WRuO5 (space group Amm2), (100) plane strained biaxially by +0.75%; PET-OMat-S (machine-learned potential); strain energy: 2.191 meV/atom; half-trace of the in-plane stress tensor (compression negative): 3.311 GPa
NiSi2P3 (space group Imm2), -3% uniaxial strain along [001]; rMS-RPBEl; density of electronic states g(E) within roughly 0.2 eV on either side of the Fermi level: 0.262 states/eV per atom
Sc4RuNi2Zn (space group R-3m); r²SCAN-L; calculated band gap Eg: 0.00 eV
FeYb2H6 (space group Fm-3m); PET-OMat-S (machine-learned potential); Hill-averaged shear modulus GH: 40.17 GPa; Hill-averaged Young's modulus: 105.8 GPa; single-crystal elastic constant C11: 170.9 GPa; single-crystal elastic constant C12: 59.30 GPa; single-crystal elastic constant C44: 32.16 GPa; isotropic Poisson ratio (VRH): 0.317
Ga2Al4AsBi5 (space group P3m1); r2SCAN meta-GGA; Hill-averaged shear modulus GH: 26.48 GPa; Hill-averaged Young's modulus: 66.93 GPa; single-crystal elastic constant C11: 86.37 GPa; single-crystal elastic constant C12: 31.60 GPa; single-crystal elastic constant C13: 23.59 GPa; single-crystal elastic constant C33: 95.16 GPa
Cd6Si2NF (space group Fm-3m), keeping the Ca6Si2NF lattice; r2SCAN meta-GGA; average nearest-neighbor distance: 2.546 angstrom; Cd-site bond length averaged over the 2 nearest neighbours: 2.381 angstrom
C6H6INO (space group P2_1), under 1.5 GPa; GAM (remark: doubtful: the cell may not be fully relaxed); average electron effective mass: 4.91 m_e
CrNb2Ta3C6 (space group P3m1); optB86b-vdW; density of electronic states g(E) within roughly 0.4 eV on either side of the Fermi level: 0.400 states/eV per atom; spin polarization around the Fermi energy: 14.73 %; maximum site-projected spin moment: 1.750 μB
PtIr3Ba2 (space group C2/m); DFT (PBEsol); cell volume per atom: 20.0 Å^3/atom
TiBaSe3 (space group P4mm); WC (remark: doubtful: it includes the strain energy of another functional's geometry); E_f: -1.50 eV atom⁻¹
Mo5NbTa2 (space group I4/mmm); WC (remark: doubtful: it includes the strain energy of another functional's geometry); E_f: -0.15 eV atom⁻¹
8H-ZnS, (11-20) plane strained biaxially by -2.4%; HSE06 hybrid DFT; out-of-plane strain normal to (11-20): 2.118 %